Ni2CoTe4 in Imma by DFT-HSE06 → calculated band gap with SOC 0.00 eV
SrMg3Sn2 in C2/m by DFT-r2SCAN → calculated band gap with SOC 0.00 eV
ScAu<sub>6</sub>Zn<sub>5</sub> in Cmmm by DFT-r2SCAN → calculated band gap with SOC 0.00 eV
Ta<sub>3</sub>WMo in P-1 by DFT-r2SCAN → calculated band gap with SOC 0.00 eV
Sc<sub>3</sub>RhPt<sub>3</sub> in R-3 by DFT-r2SCAN → calculated band gap with SOC 0.00 eV
CaSnRuO6 in P-31c by DFT-r2SCAN → calculated band gap with SOC 0.00 eV
Ta<sub>2</sub>Se<sub>3</sub> in C2/m by DFT-HSE06 → calculated band gap with SOC 0.00 eV
CaZn<sub>4</sub>Sn<sub>3</sub> in P4/mmm by DFT-r2SCAN → calculated band gap with SOC 0.00 eV
Sr<sub>2</sub>Pd<sub>3</sub>PtAs<sub>4</sub> in P-4m2 by DFT-HSE06 → calculated band gap with SOC 0.00 eV
HoNi₄Au in F-43m by DFT-r2SCAN (remark: 4f levels left out) → calculated band gap with SOC 0.00 eV
Ti6TaAl3 in P21/m by DFT-r2SCAN → calculated band gap with SOC 0.00 eV
ThTe2Cl2 in C2/m by DFT-HSE06 → calculated band gap with SOC 0.00 eV
BiAuTe<sub>2</sub> in R-3m by r2SCAN+rVV10 → calculated band gap with SOC 0.00 eV
SrHg<sub>3</sub> in P6<sub>3</sub>/mmc by DFT-r2SCAN → calculated band gap with SOC 0.00 eV
HfZr<sub>2</sub>Pd<sub>4</sub>As<sub>4</sub> in Pm by DFT-HSE06 → calculated band gap with SOC 0.00 eV
LaScTe<sub>2</sub> in R3m by r2SCAN+rVV10 → calculated band gap with SOC 0.00 eV
ordered Sn<sub>0.2</sub>Ge<sub>0.8</sub>Se in C2/m by DFT-HSE06 → calculated band gap with SOC 0.00 eV
PbSn<sub>4</sub>S<sub>8</sub> in R-3m by r2SCAN+rVV10 → calculated band gap with SOC 0.00 eV
BiIn<sub>2</sub>WO<sub>8</sub> in Cmmm by DFT-r2SCAN → calculated band gap with SOC 0.00 eV
HfPdSi in Pnma by DFT-HSE06 → calculated band gap with SOC 0.00 eV
Zr3PtC in Cmcm by DFT-r2SCAN → calculated band gap with SOC 0.00 eV
Ti4Te5S in C2/m by DFT-HSE06 → calculated band gap with SOC 0.00 eV
Y<sub>3</sub>Mg<sub>2</sub>Ir<sub>3</sub>Zn in Amm2 by DFT-r2SCAN → calculated band gap with SOC 0.00 eV
La3RuAu in Pnma by DFT-r2SCAN → calculated band gap with SOC 0.00 eV